Simulation summary

formula	case	theory	remark	minimum adsorbate–substrate bond length d(Cl–Ru) [Å]	longest adsorbate–surface Cl–Ru bond [Å]	height along the surface normal, measured from the adsorbate-free slab's topmost heavy atom [Å]
(2×2)-O_hcp/Ru(0001) at θ_O = 0.25	Cl atom (bonded to 3 Ru of the surface; one of 2 alike) of reacted SiMeCl3 (split into CH3ClSi (on O and Ru) and 2 × Cl (on Ru)), coverage 0.99 per nm²	r²SCAN+rVV10	other products may be lower	2.45	2.54	0.8